Simulation summary

InGaZnO4 (R3m), +0.5% biaxial strain in the (10-10) plane / SOGGA11 / energy relative to the unstrained cell: 0.161 meV/atom / mean in-plane stress, positive in tension: 0.914 GPa
fluorite-type cobalt disilicide, -2% uniaxial strain along [111] / CHGNet 0.3.0 (machine-learned potential) / energy relative to the unstrained cell: 1.219 meV/atom / uniaxial stress, positive in tension: -1.400 GPa
2H-tungsten disulphide (No. 194), -1% biaxial strain in the (0001) plane / PET-OMAD-S+D3(BJ) (machine-learned potential) / energy relative to the unstrained cell: 3.403 meV/atom / mean in-plane stress, positive in tension: -3.385 GPa
barium trisulfide (No. 113), +1% biaxial strain in the (001) plane / vdW-DF-C09 / energy relative to the unstrained cell: 1.339 meV/atom / mean in-plane stress, positive in tension: 0.887 GPa
HgZnS₂ (No. 33), +2% biaxial strain in the (001) plane / optB88-vdW / energy relative to the unstrained cell: 5.916 meV/atom / mean in-plane stress, positive in tension: 1.990 GPa
MgCd4Te5 (I-4m2), -2% biaxial strain in the (001) plane / r2SCAN meta-GGA / energy relative to the unstrained cell: 3.570 meV/atom / mean in-plane stress, positive in tension: -0.835 GPa
Rb2ZrCl6 (R-3), +1.2% biaxial strain in the (11-20) plane / r²SCAN+D3(BJ) / energy relative to the unstrained cell: 0.832 meV/atom / mean in-plane stress, positive in tension: 0.384 GPa
CaMg₅As₄ (No. 164), -3% biaxial strain in the (10-10) plane / r²SCAN-L / energy relative to the unstrained cell: 13.41 meV/atom / mean in-plane stress, positive in tension: -3.545 GPa
Sn₃TeSe₅ (No. 146), +0.75% biaxial strain in the (0001) plane / r²SCAN+rVV10+SOC / energy relative to the unstrained cell: 1.104 meV/atom / mean in-plane stress, positive in tension: 0.853 GPa
YAlF₆ (No. 225), +1.5% biaxial strain in the (001) plane / BLYP / energy relative to the unstrained cell: 5.250 meV/atom / mean in-plane stress, positive in tension: 3.286 GPa
HgCd₃O₄ (No. 47), +3% uniaxial strain along [010], other dimensions held / PET-OMat-S (machine-learned potential) / energy relative to the unstrained cell: 5.820 meV/atom / uniaxial stress, positive in tension: 4.145 GPa
ScGaN₂ (No. 166), -2% uniaxial strain along [0001] / PET-OMat-S+D3(BJ) (machine-learned potential) / energy relative to the unstrained cell: 4.510 meV/atom / uniaxial stress, positive in tension: -6.995 GPa
CuAl (No. 221), +1.6% biaxial strain in the (001) plane / GGA-PBEsol (remark: doubtful) / energy relative to the unstrained cell: -4.650 meV/atom
CuNiGe3O8 (Cm), -2.25% biaxial strain in the (100) plane, other dimensions held / GGA-PBEsol (remark: doubtful: two programs disagree under PBEsol) / energy relative to the unstrained cell: 15.86 meV/atom
GaAl₃As₃Sb (No. 8), -0.5% biaxial strain in the (100) plane / GGA-PBEsol / energy relative to the unstrained cell: 0.561 meV/atom / mean in-plane stress, positive in tension: -0.748 GPa
SnGe2Si5 (P-42m), +1% uniaxial strain along [001] / r2SCAN meta-GGA / energy relative to the unstrained cell: 0.761 meV/atom / uniaxial stress, positive in tension: 1.139 GPa
Y2Se3 (C2/m), +3% biaxial strain in the (001) plane, other dimensions held / GGA-PBEsol / energy relative to the unstrained cell: 15.99 meV/atom / mean in-plane stress, positive in tension: 2.876 GPa
InGa₂BSb₄ (No. 6), +2% biaxial strain in the (001) plane / HSE06 hybrid DFT / energy relative to the unstrained cell: 8.014 meV/atom / mean in-plane stress, positive in tension: 2.255 GPa
InAlPAs (No. 25), -1.2% biaxial strain in the (010) plane / GGA-PBEsol / energy relative to the unstrained cell: 2.956 meV/atom / mean in-plane stress, positive in tension: -1.645 GPa
Hg₂Zn₃S₅ (No. 160), +2% uniaxial strain along [11-20], other dimensions held / Stillinger-Weber (force field) / energy relative to the unstrained cell: 3.510 meV/atom / uniaxial stress, positive in tension: 2.585 GPa
ottemannite (tin sesquisulfide) (No. 62), +1.5% uniaxial strain along [010], other dimensions held / GGA-PBEsol / energy relative to the unstrained cell: 1.459 meV/atom / uniaxial stress, positive in tension: 1.332 GPa
GaAl₃N₃P (No. 38), -1% uniaxial strain along [010] / r2SCAN meta-GGA / energy relative to the unstrained cell: 0.988 meV/atom / uniaxial stress, positive in tension: -2.401 GPa
MgZn₂O₃ (No. 119), -2.25% biaxial strain in the (110) plane / rigid-ion Morse (force field) / energy relative to the unstrained cell: 3.136 meV/atom / mean in-plane stress, positive in tension: -1.993 GPa
Mg5SSeTe3 (R3m), -0.8% uniaxial strain along [0001] / r2SCAN meta-GGA / energy relative to the unstrained cell: 0.352 meV/atom / uniaxial stress, positive in tension: -0.470 GPa
moganite (silicon dioxide), +0.5% biaxial strain in the (010) plane / r²SCAN+D3(BJ)-ATM / energy relative to the unstrained cell: 0.200 meV/atom / mean in-plane stress, positive in tension: 0.512 GPa
PtSeSO₈ (No. 8), -0.8% biaxial strain in the (010) plane / rVV10 / energy relative to the unstrained cell: 0.275 meV/atom / mean in-plane stress, positive in tension: -0.399 GPa
Cd₅ZnSSe₅ (No. 146), +1% biaxial strain in the (0001) plane / PET-OMAD-S (machine-learned potential) / energy relative to the unstrained cell: 1.425 meV/atom / mean in-plane stress, positive in tension: 0.872 GPa
Li₄OBr₂ (No. 139), +2.25% uniaxial strain along [110] / LAK / energy relative to the unstrained cell: 1.424 meV/atom / uniaxial stress, positive in tension: 1.338 GPa
galena (lead(II) sulfide), +1% uniaxial strain along [110] / DFT-LDA / energy relative to the unstrained cell: 0.408 meV/atom / uniaxial stress, positive in tension: 0.481 GPa
Cs2TiSe3 (Cmcm), -2% biaxial strain in the (010) plane / r2SCAN meta-GGA / energy relative to the unstrained cell: 4.079 meV/atom / mean in-plane stress, positive in tension: -0.951 GPa
Cs2Y2S3Te (P3m1), -4.5% biaxial strain in the (0001) plane, other dimensions held / SCAN / energy relative to the unstrained cell: 44.49 meV/atom / mean in-plane stress, positive in tension: -5.329 GPa
Al3PAsSb (P3m1), +2.4% biaxial strain in the (11-20) plane, other dimensions held / PET-OMat-S (machine-learned potential) / energy relative to the unstrained cell: 13.04 meV/atom / mean in-plane stress, positive in tension: 3.344 GPa